{"formula": "NH3 adsorbed on the mixed aluminum/cobalt-terminated (110) face of CoAl already covered with 6.6 Al(CH3) species per square nanometer", "case": "0.91 nm² cell", "xc": "optB88-vdW//rev-vdW-DF2", "remark": "the same calculation in rev-vdW-DF2 missed its lab check on clean surfaces", "adsorbate binding energy (negative = attractive) [eV]": -0.41, "ΔΔE_ads vs. clean surface (positive = weaker binding) [eV]": 0.51}
{"formula": "CoH(PF3)4 on Co/Si-terminated CoSi(100) with 3.8 preadsorbed I atoms/nm²", "case": "1.56 nm² cell", "xc": "r2SCAN+rVV10//rev-vdW-DF2", "remark": "the same calculation in rev-vdW-DF2 missed its lab check on clean surfaces; the search may have missed a lower arrangement of the layer; the slab's lower magnetic state isn't used", "adsorbate binding energy (negative = attractive) [eV]": -0.90, "ΔΔE_ads vs. clean surface (positive = weaker binding) [eV]": -0.06}
{"formula": "SiH2(NHtBu)2 adsorbed on Si(110), with one H on each top Si atom", "case": "coverage 0.60 per nm², intact", "xc": "rev-vdW-DF2//r2SCAN+rVV10", "remark": "not checked against measurements", "electronic adsorption energy ΔE_ads, exothermic negative [eV]": -0.52}
{"formula": "O2/Ge(100)-(2×1) with SH and H on opposite ends of each dimer and every SH on the same side of the row", "case": "coverage 0.78 per nm², intact", "xc": "ωB97M-V//r2SCAN+rVV10", "remark": "not checked against measurements; at best metastable, as a reacted form is lower in r2SCAN+rVV10", "electronic adsorption energy ΔE_ads, exothermic negative [eV]": -0.10}
{"formula": "CF3C(OH)=CHC(O)CF3 adsorbed on the bare GaAs(110) surface", "case": "coverage 0.74 per nm², intact", "xc": "rev-vdW-DF2//r2SCAN+rVV10", "remark": "the same calculation in r2SCAN+rVV10 missed its lab check", "electronic adsorption energy ΔE_ads, exothermic negative [eV]": -0.66}
{"formula": "Mo(CO)6 on the silanol-free α-quartz SiO2(0001) surface terminated by Si–O–Si bridges", "case": "coverage 0.70 per nm², intact", "xc": "RPA@PBEsol//r2SCAN+rVV10", "remark": "not checked against measurements", "electronic adsorption energy ΔE_ads, exothermic negative [eV]": -0.28}
{"formula": "Si2Cl6 on Si-terminated CoSi2(111) with 0.7 iPr-DAD nm⁻² preadsorbed", "case": "1.49 nm² cell, iPr-dad: 1,4-diisopropyl-1,4-diazabutadiene", "xc": "RPBE//rev-vdW-DF2", "remark": "the same calculation in rev-vdW-DF2 missed its lab check on clean surfaces", "adsorbate binding energy (negative = attractive) [eV]": 0.30}
{"formula": "PH3 adsorption on TiN(111) carrying a complete F overlayer in the positions of the next N plane", "case": "coverage 1.08 per nm², intact", "xc": "vdW-DF2", "remark": "not checked against measurements; an idealized termination", "electronic adsorption energy ΔE_ads, exothermic negative [eV]": -0.17}
{"formula": "CF3 adsorbed on bare monoclinic HfO2(-111)", "case": "coverage 0.76 per nm², intact", "xc": "HSE06-D3//r2SCAN+rVV10", "remark": "not checked against measurements", "electronic adsorption energy ΔE_ads, exothermic negative [eV]": -1.22}
{"formula": "adsorbed Si2H6 on the silicon-terminated (110) surface of Mo3Si already bearing 3.7 N(CH3)2 per square nanometer", "case": "1.35 nm² cell", "xc": "rev-vdW-DF2", "remark": "this method missed its lab check on clean surfaces; the layer rearranges into a higher form than its reference, and a lower one may exist; an adsorbate has partly split; an adsorbed state may be short-lived; the search may have missed a lower arrangement of the layer", "adsorbate binding energy (negative = attractive) [eV]": -1.46, "ΔΔE_ads vs. clean surface (positive = weaker binding) [eV]": 0.26}
{"formula": "CO adsorbed on silicon-terminated RhSi(011) with the MnP structure (lattice axes b < a < c) and a precoverage of 15.2 Si per nm²", "case": "1.58 nm² cell", "xc": "rev-vdW-DF2", "remark": "this method missed its lab check on clean surfaces; the surface itself rearranges", "adsorbate binding energy (negative = attractive) [eV]": -0.79, "ΔΔE_ads vs. clean surface (positive = weaker binding) [eV]": 0.49}
{"formula": "vtms adsorbed on Al/Cu-terminated θ-CuAl2(101)", "case": "vtms: vinyltrimethylsilane, SiC5H12", "xc": "r2SCAN+rVV10//rev-vdW-DF2", "remark": "the same calculation in rev-vdW-DF2 missed its lab check", "adsorbate binding energy (negative = attractive) [eV]": -1.03, "formation energy w.r.t. CH4(g) + SiH4(g) + H2(g) [eV]": 2.44}